Simulation summary

| Compound | System | Method | Remark | Result |
|---|---|---|---|---|
| bare Cu(111) | reaction HfCp(NMe2)3 → C11H22HfN3* + H* (by C-H scission; HfCp(NMe2)3 = (cyclopentadienyl)tris(dimethylamido)hafnium) at a full inhibitor layer of trichloro(propyl)silane (bound by Si(nPr)Cl3 → SiC3H7Cl2* + Cl*; 2.0 per nm²), less one molecule per cell,, 1.48 nm² cell, gas at 10 Pa | transition-state theory on r2SCAN+rVV10 | not checked against measurements; an unconfirmed saddle; the inhibitors move aside, over an unknown barrier; with estimated vibrations | Arrhenius activation energy of the reaction from the adsorbed state (250 °C) 0.59 eV; log10 of the prefactor of the reaction from the adsorbed state in s⁻¹ (250 °C) 12.7; log10 of the rate constant of the reaction from the adsorbed state in s⁻¹ (250 °C) 7.0; log10 of the reverse rate constant in s⁻¹ (250 °C) 11.3; log10 of the reaction probability per collision (250 °C) 0.0 |
| amorphous Al2O3 with 7.2 OH per nm² | reaction OH* + phenol → OPh* + H2O, 1.11 nm² cell, gas at 10 Pa | transition-state theory on rev-vdW-DF2//r2SCAN+rVV10 | this method missed its lab check on sticking probabilities; includes a surface proton's move; one patch of a glass that a learned potential made; the slab has a lower form | Arrhenius activation energy of the reaction from the adsorbed state (250 °C) 0.74 eV; log10 of the rate constant of the reaction from the adsorbed state in s⁻¹ (250 °C) 5.4 |
| bare TiN(100) | reaction WCl5 → WCl4* + Cl* at a full inhibitor layer of acetylacetone (enol) (bound by Hacac → C5H7O2* + ½ H2; 3.4 per nm²), less one molecule per cell,, 1.78 nm² cell, gas at 10 Pa | transition-state theory on optB88-vdW//r2SCAN+rVV10 | not checked against measurements; from a constrained structure, not a true saddle; with estimated vibrations | Arrhenius activation energy of the reaction from the adsorbed state (400 °C) 0.07 eV; log10 of the rate constant of the reaction from the adsorbed state in s⁻¹ (400 °C) 12.7; log10 of the reaction probability per collision (400 °C) 0.0 |
| amorphous SiO2 with 4.1 OH/nm² | reaction O-H* + HfCp2Me2 → O-Hf(C5H5)2Me* + CH4 (HfCp2Me2 = bis(cyclopentadienyl)dimethylhafnium) at a full inhibitor layer of bis(dimethylamino)dimethylsilane (bound by SiMe2(NMe2)2 + H* → SiC4H12N* + C2H7N; 2.1 per nm²), less one molecule per cell,, 1.45 nm² cell, gas at 10 Pa | transition-state theory on optB88-vdW//r2SCAN+rVV10 | not checked against measurements; one patch of a glass that a learned potential made; the reference layer relaxed to a lower form; the slab has a lower form; with estimated vibrations | Arrhenius activation energy of the reaction from the adsorbed state (250 °C) 0.77 eV; log10 of the rate constant of the reaction from the adsorbed state in s⁻¹ (250 °C) 4.9; log10 of the reverse rate constant in s⁻¹ (250 °C) -10.2; Arrhenius activation energy of desorption of the gaseous product (250 °C) 0.08 eV; log10 of the rate constant of desorption of the gaseous product in s⁻¹ (250 °C) 11.8; log10 of the reaction probability per collision (250 °C) -3.4 |